First-principles data

At the DFT (r2SCAN) level, Ga3Zn3Hf2 [Pmmm, no. 47] shows a real part of the dielectric function at 633 nm of 16 and an optical dielectric constant (imaginary part, 633 nm) of 22.
According to DFT (r2SCAN), Zn2Pd9Ta [P4/mmm, no. 123] has a real part of the dielectric function at 633 nm of 1.3 and an optical dielectric constant (imaginary part, 633 nm) of 42.
According to DFT (r2SCAN), AlBe3Ta2 [P63/mmc, no. 194] has a real part of the dielectric function at 633 nm of 4.7 and an optical dielectric constant (imaginary part, 633 nm) of 22.
At the DFT (r2SCAN) level, AuMo2Hf3 [P4/mmm, no. 123] shows a real part of the dielectric function at 633 nm of -3.2 and an optical dielectric constant (imaginary part, 633 nm) of 14.
According to DFT (r2SCAN), GaInMg5 [C2/c, no. 15] has a real part of the dielectric function at 633 nm of -32 and an optical dielectric constant (imaginary part, 633 nm) of 27.
At the DFT (r2SCAN) level, InIr2B2 [Fddd, no. 70] shows a real part of the dielectric function at 633 nm of 11 and an optical dielectric constant (imaginary part, 633 nm) of 13.
At the DFT (r2SCAN) level, AgSc2 [Cmcm, no. 63] shows a real part of the dielectric function at 633 nm of -2.4 and an optical dielectric constant (imaginary part, 633 nm) of 14.
At the DFT (r2SCAN) level, TiCu7Al5 [Imm2] shows a real part of the dielectric function at 633 nm of -4.6 and an optical dielectric constant (imaginary part, 633 nm) of 23.
At the DFT (r2SCAN) level, Al5Ag6Mg [Cmmm, no. 65] shows a real part of the dielectric function at 633 nm of -19 and an optical dielectric constant (imaginary part, 633 nm) of 17.
According to r²SCAN+rVV10, AuGeTe3 [C2/m, no. 12] has a real part of the dielectric function at 633 nm of 3.9 and an optical dielectric constant (imaginary part, 633 nm) of 16.
At the r²SCAN+U level, RhCuO3 [Cmmm, no. 65] shows a real part of the dielectric function at 633 nm of 4.3 and an optical dielectric constant (imaginary part, 633 nm) of 6.6.
According to DFT (r2SCAN), InZn2PdLa [Imm2, no. 44] has a real part of the dielectric function at 633 nm of -4.0 and an optical dielectric constant (imaginary part, 633 nm) of 12.
According to DFT (r2SCAN), ZrHf2As [Cmcm, no. 63] has a real part of the dielectric function at 633 nm of 2.8 and an optical dielectric constant (imaginary part, 633 nm) of 25.
According to r²SCAN+rVV10, La5GeSe4 [I4/m, no. 87] has a real part of the dielectric function at 633 nm of 2.5 and an optical dielectric constant (imaginary part, 633 nm) of 5.8.
At the DFT (r2SCAN) level, Pt6Sc5Y [Cmmm, no. 65] shows a real part of the dielectric function at 633 nm of -5.9 and an optical dielectric constant (imaginary part, 633 nm) of 8.2.
According to DFT (r2SCAN), GaZn2 [Fd-3m, no. 227] has a real part of the dielectric function at 633 nm of -46 and an optical dielectric constant (imaginary part, 633 nm) of 19.
According to DFT (r2SCAN), Gd6C3Cl5 [C2/m, no. 12] has a real part of the dielectric function at 633 nm of 5.5 and an optical dielectric constant (imaginary part, 633 nm) of 4.1.
According to DFT (r2SCAN), Y8GeP3Se4 [R-3m, no. 166] has a real part of the dielectric function at 633 nm of 4.7 and an optical dielectric constant (imaginary part, 633 nm) of 5.4.
At the DFT (r2SCAN) level, CaAu2Zn6 [P4/mmm] shows a real part of the dielectric function at 633 nm of -19 and an optical dielectric constant (imaginary part, 633 nm) of 16.
According to DFT (r2SCAN), In2Ag3Sr2 [Cmcm, no. 63] has a real part of the dielectric function at 633 nm of -3.8 and an optical dielectric constant (imaginary part, 633 nm) of 17.
According to DFT (r2SCAN), V6IrPd [Pm-3] has a real part of the dielectric function at 633 nm of -12 and an optical dielectric constant (imaginary part, 633 nm) of 37.
At the DFT (r2SCAN) level, Pt7TiCa2P3 [I-4m2, no. 119] shows a real part of the dielectric function at 633 nm of 2.8 and an optical dielectric constant (imaginary part, 633 nm) of 22.
At the DFT (r2SCAN) level, Th3YP4 [Pm-3m, no. 221] shows a real part of the dielectric function at 633 nm of 5.0 and an optical dielectric constant (imaginary part, 633 nm) of 2.9.
According to DFT (r2SCAN), In4AgSr5 [P4/mmm, no. 123] has a real part of the dielectric function at 633 nm of -8.1 and an optical dielectric constant (imaginary part, 633 nm) of 9.5.
According to DFT (r2SCAN), GaHfCu2 [Fm-3m, no. 225] has a real part of the dielectric function at 633 nm of 6.9 and an optical dielectric constant (imaginary part, 633 nm) of 20.
At the DFT (r2SCAN) level, Pd9NbY2 [P4/mmm, no. 123] shows a real part of the dielectric function at 633 nm of 4.1 and an optical dielectric constant (imaginary part, 633 nm) of 34.
According to DFT (r2SCAN), ZrPd6Au5 [Cmmm] has a real part of the dielectric function at 633 nm of -0.87 and an optical dielectric constant (imaginary part, 633 nm) of 26.
At the DFT (r2SCAN) level, IrRhTa6 [Pm-3, no. 200] shows a real part of the dielectric function at 633 nm of 4.6 and an optical dielectric constant (imaginary part, 633 nm) of 40.
At the DFT (r2SCAN) level, RuFePuU [F-43m, no. 216] shows a real part of the dielectric function at 633 nm of 2.1 and an optical dielectric constant (imaginary part, 633 nm) of 51.
At the DFT (r2SCAN) level, Sn4Zn3AgSr2 [P-4m2, no. 115] shows a real part of the dielectric function at 633 nm of 3.6 and an optical dielectric constant (imaginary part, 633 nm) of 21.
At the DFT (r2SCAN) level, LaPd6Sn [P4/mmm] shows a real part of the dielectric function at 633 nm of -2.0 and an optical dielectric constant (imaginary part, 633 nm) of 25.
At the DFT (r2SCAN) level, Ti4CuAuN2 [P-6m2] shows a real part of the dielectric function at 633 nm of 0.74 and an optical dielectric constant (imaginary part, 633 nm) of 18.